DFT results

[r2SCAN] MgNi2H6 (space group Fd-3m, no. 227): net magnetic moment μ = 0.1 Bohr magnetons per atom
[PBE] Dy4Tl3 (space group R-3): cell volume per atom = 28 Å3/atom
[r2SCAN] KCo2Sb2 (space group I4/mmm): mass per unit volume = 5.50 g cm⁻³, formation energy ΔE_cp relative to the most competing phases = 166 meV/atom, cohesive energy E_c = 3.18 eV per atom, N(E_F) = 0.38 per eV per atom
[PBE] V3Cr2C2H4 (space group I4/mmm, no. 139): mass per unit volume = 5.49 g cm⁻³, formation energy ΔE_cp relative to the most competing phases = 74 meV/atom, cohesive energy E_c = 4.69 eV per atom, N(E_F) = 0.49 per eV per atom
[r2SCAN+rVV10] KCuHg(CN)3 (space group R-3m, no. 166): mass per unit volume = 3.96 g cm⁻³, formation energy ΔE_cp relative to the most competing phases = 315 meV/atom, cohesive energy E_c = 4.69 eV per atom
[r2SCAN+rVV10] Cs2RuCl6 (space group I4/mmm): heat of formation = -1.6 eV per atom
[r2SCAN] CeNi4B (space group P6/mmm, no. 191), non-spin-polarized: cell volume per atom = 12 Å3/atom
[PBE] Li4WO5 (space group P-1, no. 2): cell volume per atom = 9 Å3/atom